First-principles data

crystal  space group  functional  result
tetragonal MnCo2Zn  P4/mmm  DFT-r2SCAN  unscreened Drude ħω_p 3.40 eV; minimum principal-axis bare plasma energy ħω_p,min 1.87 eV; lowest-energy plasmon 14.00 eV; solar absorptance at zero transmittance 43 %; daylight transmission at 10 nm thickness 20 %; width of the hyperbolic region 0.00 eV
alpha-molybdenum diboride  P6/mmm  DFT-r2SCAN  absorption cross section per particle volume (C_abs/V) for a small sphere immersed in water, 400 to 700 nm 11 μm²/μm³; absorption cross section per particle volume (C_abs/V) for a small sphere immersed in water, 700 to 1350 nm 2.5 μm²/μm³
monoclinic Mg2HfSnN4  P2/m  DFT-r2SCAN  K0 185 GPa
Mg3Ir2H12  Cm  DFT-r2SCAN  E above hull 0.0 meV per atom; cohesion energy 3.19 eV atom⁻¹; volumetric mass density 5.35 g cm⁻³; heat of formation with spin-orbit effects included -0.401 eV atom⁻¹
hexagonal Mn3Ni3AsP2  P-62m  DFT-r2SCAN  magnetic moment 0.00 μ_B/atom
ZrTiFe4  F-43m  DFT-r2SCAN  magnetic moment 1.15 μ_B/atom
K2NpSbSe4  P2/m  r²SCAN+rVV10  magnetic moment 0.50 μ_B/atom
tetragonal ordered TiPdCuIn0.5Al0.5  P-4m2  DFT-r2SCAN  V/N 15.0 Å3/atom
monoclinic Zr4Co3Rh  Pm  DFT-r2SCAN  calculated electronic band gap 0.00 eV
orthorhombic K2CuBr2Cl  Cmcm  r²SCAN+rVV10 shifted to the HSE06 gap  na(589 nm) 1.75; RI at 589 nm (along b) 1.72; RI at 589 nm (along c) 1.70
rhombohedral scandia  R-3c  DFT-r2SCAN  electron effective mass for density of states calculations 7.8 m₀; effective density of states in the conduction band at 300 K 5.5e+20 cm⁻³; ΔE to next CB 0.00 eV; hole effective mass 5.4 m₀; hole density-of-states effective mass 9.7 m₀; NV (300 K) 7.6e+20 cm⁻³
monoclinic Zn2MnTe3  Cc  DFT-r2SCAN  TN 28 K; TMF 133 K; paramagnetic Curie–Weiss temperature -152 K
tetragonal Ca2RuRhGe2  P-4m2  DFT-r2SCAN  CIE 1976 lightness 74; CIELAB a* 0.00; CIELAB b* 8; CIELAB chroma C* 8
monoclinic Pd8PTe2  C2/m  DFT-r2SCAN  interband contribution to ε2 at 3 eV 12; interband contribution to ε2 at 5 eV 6.2
rhombohedral BaCuZnAl  R3m  DFT-r2SCAN  K0 49 GPa
orthorhombic Y6InSi2  Immm  DFT-r2SCAN  paramagnetic Curie–Weiss temperature 15 K